First-principles data

Crystal, Symmetry, Case, Theory, Remark, "Complex binding energy (Al vacancy and 2 × Al on W's site, > 0 is attractive) [eV]"
Al₅W, P6₃22, Al_W-V_W pair, PBEsol, not checked against measurements; its lowest form is Al vacancy plus 2 × Al on W's site, 1.11